{"compound": "beta-MgMoO4", "space_group": "C2/m", "system": "O vacancy", "method": "the study of a defect (r²SCAN, against HSE06's band edges)", "formation energy of the defect with the Fermi level at mid-gap, under growth conditions that favour it [eV]": 1.33}